Simulation summary

According to rev-vdW-DF2//r2SCAN+rVV10, the ligand transfer F* + B(CH3)3 → CH3* + BF(CH3)2, which hands CH3 to a top Si atom (originally bonded to 3 O and 1 F) on crystalline SiO$_2$ in the α-cristobalite form, (101) face, with 4.9 F atoms/nm² (1.63 nm² cell) (remark: not checked against measurements) has an adsorption energy of the unreacted molecule (negative = exothermic) of -0.26 eV, a reaction energy at infinite separation of both reactants and products of -0.29 eV, a reaction energy before product desorption, relative to the separated reactants of -0.58 eV and an E$_{des}$ of the gaseous product of 0.29 eV.